DFT results

baddeleyite (zirconium dioxide), interstitial fluorine complexed with a substitutional niobium impurity at the zirconium site, charge +1, spin 1/2, about C1 symmetry, nucleus: Zr with 7 O at 2.07 to 2.26 Å, 2.2 Å from the atom with the most spin by PBEsol on HSE06 geometries (remark: a lower, rearranged state exists; the isotropic part lacks core polarization) -> axial hyperfine parameter b of ⁹¹Zr (defined by A∥ = a + 2b) 0.48 MHz